Computed values

At the PBEsol ΔSCF on r2SCAN+rVV10 geometries level, a surface Co atom (bonded to H and 9 Co; level with the adsorbate-free surface's top heavy atom; one of 4 alike) beside the adsorbed product of the step H2 → H* + H* (H2 dissociates at a bond to H) on Co(0001) (clean surface) (adsorbate coverage of 1.19 per nm²) (remark: the product may have lower forms; about the mean of a spin-split line) shows a Co 2p3/2 relative binding energy (substrate line set to zero) of -0.17 eV.